| Formula | Theory | Remark | Energy change on adsorbing an isolated atom on the surface (negative if bound) [eV] |
|---|---|---|---|
| lone W adatom on an Zr-doped W(110) surface (1/4 of top-layer sites substituted) | RPBE | the same calculation in r2SCAN+rVV10 missed its lab check on metal adatoms; the added element's arrangement is assumed | -6.452 |
| H monomer on monolayer MoSe2 | r²SCAN+rVV10 | not checked against measurements | -1.056 |
| a single Cr adatom on Si(111), with one Cl on each top Si atom | HSE06+D3(BJ)//r²SCAN+rVV10 | the same calculation in r2SCAN+rVV10 missed its lab check on metal adatoms; the adatom is metastable, as it's lower once it enters or rearranges the surface; the program warned about an electronic state | -1.741 |
| single O adatom on the Ta(100) surface | PBEsol | not checked against measurements | -8.197 |
| single S adatom on the Al(110) surface | PBEsol | not checked against measurements | -5.260 |
| single Y adatom on the Ti(0001) surface | RPBE | the same calculation in r2SCAN+rVV10 missed its lab check on metal adatoms | -4.177 |
| a single In adatom on monolayer WSe2 | PBEsol | the same calculation in r2SCAN+rVV10 missed its lab check on metal adatoms | -0.976 |
| single Bi adatom on the Cu(110) surface | RPBE | the same calculation in r2SCAN+rVV10 missed its lab check on metal adatoms | -3.028 |
| single Mn atom adsorbed on clean TiC(100) | rev-vdW-DF2 | the same calculation in r2SCAN+rVV10 missed its lab check on metal adatoms; functionals disagree on its spin | -2.134 |
| single Pd adatom on the Au(111) surface | PBEsol | the same calculation in r2SCAN+rVV10 missed its lab check on metal adatoms | -3.237 |
| a single Cl adatom on bare θ-TaN(0001), ending in Ta | rev-vdW-DF2 | not checked against measurements | -5.072 |
| a single Co adatom on two layers of pseudomorphic Re on Ru(0001) | r²SCAN+rVV10 | this method missed its lab check on metal adatoms; the added element's arrangement is assumed | -4.068 |
| a single Ti adatom on Hf(0001) | RPBE | the same calculation in r2SCAN+rVV10 missed its lab check on metal adatoms; the slab's magnetism may be an artefact | -3.756 |
| single Ge atom adsorbed on clean TaC(100) | rev-vdW-DF2 | not checked against measurements | -3.997 |
| single Cu adatom on the Ag(110) surface | RPBE | the same calculation in r2SCAN+rVV10 missed its lab check on metal adatoms | -2.401 |
| single Mg atom adsorbed on monolayer 1T-PtSe2 | r²SCAN+rVV10 | this method missed its lab check on metal adatoms | -0.989 |
| single Al atom adsorbed on monolayer 1T-HfSe2 | PBEsol | the same calculation in r2SCAN+rVV10 missed its lab check on metal adatoms | -2.764 |
| single Hf adatom on the Rh(100) surface | PBEsol | the same calculation in r2SCAN+rVV10 missed its lab check on metal adatoms | -8.794 |
| isolated Al adatom on clean β-Si3N4(0001) | HSE06+D3(BJ)//r²SCAN+rVV10 | the same calculation in r2SCAN+rVV10 missed its lab check on metal adatoms; it lies within the top layers, so is no ordinary adatom; the surface is metastable, as it has a lower form | -5.096 |
| single Au atom adsorbed on clean NiAl(110) | rev-vdW-DF2 | the same calculation in r2SCAN+rVV10 missed its lab check on metal adatoms | -3.311 |
| a single H adatom on bare InP(110) | HSE06+D3(BJ)//r²SCAN+rVV10 | not checked against measurements | -1.988 |
| Mo single adatom on graphene, 3% biaxial stretch | r²SCAN+rVV10 | this method missed its lab check on metal adatoms; functionals disagree on its spin | -0.414 |
| single indium adatom on the bare NiSi(010) surface indexed in the Pnma setting with b as the smallest lattice parameter | rev-vdW-DF2 | the same calculation in r2SCAN+rVV10 missed its lab check on metal adatoms; probably depends on the cell's size; the thin slab distorts; the surface is metastable, as it has a lower form | -3.147 |
| isolated W adatom on one Ru layer pseudomorphic with Mo(110) | RPBE | the same calculation in r2SCAN+rVV10 missed its lab check on metal adatoms; probably depends on the cell's size; the added element's arrangement is assumed | -6.371 |
| single Ta adatom on the Pd(100) surface | r²SCAN+rVV10 | this method missed its lab check on metal adatoms; the adatom is metastable, as it's lower once it enters or rearranges the surface; the slab's magnetism may be an artefact | -8.603 |
| Ag (isolated adatom) on HfO2 (monoclinic, bare (-111) face) | r²SCAN+rVV10 | this method missed its lab check on metal adatoms | -0.984 |
| lone Cl adatom on bare wurtzite ZnO(10-10) | r²SCAN+rVV10 | not checked against measurements; may depend on the cell and k-mesh | -2.124 |
| single Y atom adsorbed on clean MgO(100) | PBEsol | the same calculation in r2SCAN+rVV10 missed its lab check on metal adatoms | -1.920 |
| a single Si adatom on monolayer 1T-SnS2 | r²SCAN+rVV10 | not checked against measurements; may depend on the cell and k-mesh | -2.667 |
| a single Sn adatom on monolayer h-BN | rev-vdW-DF2 | the same calculation in r2SCAN+rVV10 missed its lab check on metal adatoms | -0.518 |
| single Pb atom adsorbed on monolayer 1T-PtS2 | HSE06+D3(BJ)//r²SCAN+rVV10 | the same calculation in r2SCAN+rVV10 missed its lab check on metal adatoms | -1.699 |
| a single Ag adatom on 4H-SiC(0001), with one H on each top Si atom | PBEsol | the same calculation in r2SCAN+rVV10 missed its lab check on metal adatoms | -0.406 |